Simulation summary

r2SCAN+rVV10 gives melt-quenched amorphous 71.8HfO₂·28.2Al₂O₃ (remark: a learned potential made the glass) a high-frequency dielectric constant of 3.82 and a total static dielectric constant of 15.8.

r2SCAN+rVV10 predicts that melt-quenched amorphous 71.8TiO₂·23.7Ta₂O₅·4.5Lu₂O₃ (remark: a learned potential made the glass) has a high-frequency dielectric constant of 4.82 and a total static dielectric constant of 21.6.

r2SCAN+rVV10 predicts that amorphous Si oxynitride with 25% N (remark: a learned potential made the glass; the cells have voids) has a high-frequency dielectric constant of 2.53 and a total static dielectric constant of 4.73.

r2SCAN+rVV10 predicts that amorphous Hf58Si42 oxide (remark: a learned potential made the glass) has a high-frequency dielectric constant of 3.39 and a total static dielectric constant of 11.7.

r2SCAN+rVV10 gives amorphous La56Al44 oxide (remark: a learned potential made the glass) a high-frequency dielectric constant of 3.66 and a total static dielectric constant of 19.0.

r2SCAN+rVV10 gives amorphous Sb35As29S36 (remark: a learned potential made the glass) a high-frequency dielectric constant of 12.9 and a total static dielectric constant of 23.8.

r2SCAN+rVV10 predicts that melt-quenched amorphous Si₀.₇₉Zr₀.₁₆Al₀.₀₅O₀.₈₆₇N₀.₇₃₉ (remark: a learned potential made the glass) has a high-frequency dielectric constant of 3.49 and a total static dielectric constant of 8.31.

r2SCAN+rVV10 gives melt-quenched amorphous 46.9SnO₂·38.9ZnO·14.3Ga₂O₃ (remark: a learned potential made the glass) a high-frequency dielectric constant of 4.13 and a total static dielectric constant of 14.7.

r2SCAN+rVV10 gives melt-quenched amorphous 83.5In₂O₃·16.5SiO₂ (remark: a learned potential made the glass) a high-frequency dielectric constant of 4.29 and a total static dielectric constant of 15.5.

r2SCAN+rVV10 predicts that amorphous Si81Al12B7 oxide (remark: a learned potential made the glass; the cells have voids) has a high-frequency dielectric constant of 2.13 and a total static dielectric constant of 3.91.

r2SCAN+rVV10 gives melt-quenched amorphous 57SiO₂·26.6Al₂O₃·16.5HfO₂ (remark: a learned potential made the glass) a high-frequency dielectric constant of 2.68 and a total static dielectric constant of 7.33.

r2SCAN+rVV10 gives melt-quenched amorphous Hf₀.₅Si₀.₅O₀.₈N₀.₈ (remark: a learned potential made the glass) a high-frequency dielectric constant of 4.55 and a total static dielectric constant of 15.2.

r2SCAN+rVV10 gives amorphous Ga50Ge30W20 oxide (remark: a learned potential made the glass) a high-frequency dielectric constant of 3.21 and a total static dielectric constant of 9.48.

r2SCAN+rVV10 predicts that melt-quenched amorphous 53.2In₂O₃·27Ga₂O₃·19.8GeO₂ (remark: a learned potential made the glass) has a high-frequency dielectric constant of 4.05 and a total static dielectric constant of 13.8.

r2SCAN+rVV10 predicts that amorphous Hf80Ta15La5 oxide (remark: a learned potential made the glass) has a high-frequency dielectric constant of 4.41 and a total static dielectric constant of 20.1.

r2SCAN+rVV10 gives amorphous Hf71Al19Zr10 oxide (remark: a learned potential made the glass) a high-frequency dielectric constant of 4.13 and a total static dielectric constant of 17.2.

r2SCAN+rVV10 predicts that melt-quenched amorphous 87.6ZrO₂·12.4Ta₂O₅ (remark: a learned potential made the glass) has a high-frequency dielectric constant of 4.69 and a total static dielectric constant of 23.9.

r2SCAN+rVV10 gives melt-quenched amorphous Hf₀.₆Al₀.₄O₀.₇₂N₀.₇₂ (remark: a learned potential made the glass) a high-frequency dielectric constant of 5.18 and a total static dielectric constant of 19.7.

r2SCAN+rVV10 predicts that amorphous La53Te47 oxide (remark: a learned potential made the glass) has a high-frequency dielectric constant of 4.11 and a total static dielectric constant of 19.1.

r2SCAN+rVV10 gives melt-quenched amorphous 56SnO₂·29.7ZnO·10.3Al₂O₃·4In₂O₃ (remark: a learned potential made the glass) a high-frequency dielectric constant of 4.04 and a total static dielectric constant of 14.1.

r2SCAN+rVV10 gives melt-quenched amorphous 43.9Ta₂O₅·56.1TiO₂ (remark: a learned potential made the glass) a high-frequency dielectric constant of 4.71 and a total static dielectric constant of 24.2.

r2SCAN+rVV10 gives melt-quenched amorphous 71.5ZnO·24.9SnO₂·3.6Al₂O₃ (remark: a learned potential made the glass) a high-frequency dielectric constant of 4.12 and a total static dielectric constant of 13.7.

r2SCAN+rVV10 predicts that melt-quenched amorphous 61.1SnO₂·14.6In₂O₃·12.5Ga₂O₃·11.8Al₂O₃ (remark: a learned potential made the glass) has a high-frequency dielectric constant of 3.91 and a total static dielectric constant of 13.3.

r2SCAN+rVV10 gives melt-quenched amorphous Ge₃₇Sb₅Se₅₈ (remark: a learned potential made the glass) a high-frequency dielectric constant of 8.81 and a total static dielectric constant of 15.3.